Calculated properties

ZnIn3AsTe4 (space group P1), P1 order with 39% unlike pairs | DFT (PBEsol) | total energy minus that of the P1 configuration in which 50% of pairs are unlike: 7.304 meV/atom
Fe4As3PSe4 (space group P1, No. 1), P1 ordered phase, 40% dissimilar pairs | MACE-MPA-0 (machine-learned potential) | total energy minus that of the P1 configuration in which 50% of pairs are unlike: 0.735 meV/atom